Computed values

Within transition-state theory on rev-vdW-DF2//r2SCAN+rVV10, the reaction O-[C6H15Si]* + HfCl4 → O-HfCl3* + [C6H15Si]Cl at a full inhibitor layer of butyl(dimethylamino)dimethylsilane (bound by SiMe2(nBu)(NMe2) + H* → SiC6H15* + C2H7N; 2.5 per nm²) on amorphous HfO2 film surface with an areal OH density of 6.7/nm² (1.19 nm² cell, gas at 10 Pa) (remark: not checked against measurements; one patch of a glass that a learned potential made; with estimated vibrations) is found to have a decadic logarithm of the rate coefficient in s⁻¹ for reaction out of the adsorbed state at 250 °C of -9.4. The reaction Ni(dmap)2 → Ni(dmap)* + dmap* (Ni(dmap)2 = bis(1-dimethylamino-2-propoxo)nickel) on pristine Ru(0001) (1.57 nm² cell) was studied in optB88-vdW//r2SCAN+rVV10 (remark: r2SCAN+rVV10 missed its lab check on barriers; the adsorbed molecule has a nearly broken bond; the saddle may be that of another motion), where its activation barrier from the adsorbed state equals -0.03 eV.